{"compound": "monoclinic SrMg3SnN4", "space_group": "Cm", "system": "under biaxial strain of +0.75% in the (001) plane", "method": "hybrid DFT (HSE06)", "calculated VBM–CBM gap [eV]": 2.11}